DFT results

compound & space group & method & remark & CBM effective mass [m0] \\
\hline
AsPdY & F-43m, cubic & DFT-PBEsol & - & 0.07 \\
AlIn6GaN8 & P3m1 & DFT-r2SCAN & - & 0.06 \\
ordered AgAl0.5In0.5O2 & C2/m, monoclinic & DFT (LDA) & - & 0.41 \\
Ge2LuNbO8 & I-4, tetragonal & DFT-HSE06 & doubtful & 2.37 \\
AsBaBr2SbSr3 & Pm, monoclinic & DFT-r2SCAN & doubtful & 0.43 \\
AsBrSe & P3m1, trigonal & HSE06+D3(BJ) & - & 0.37 \\
GaN4PZn2 & I-4, tetragonal & DFT-r2SCAN & - & 0.29 \\
ordered NaSn0.5Ge0.5Te2 & Fmm2, orthorhombic & r2SCAN+D3(BJ) & - & 0.27 \\
BiCl3FRb & Cm, monoclinic & DFT-r2SCAN & doubtful & 0.94 \\
CdCsI6Y & P312, trigonal & DFT-r2SCAN & - & 0.80 \\
AlF6KTl2 & Fm-3m, cubic & BLYP & - & 0.55 \\
half-Heusler IrSbZr & - & TASK & - & 0.41 \\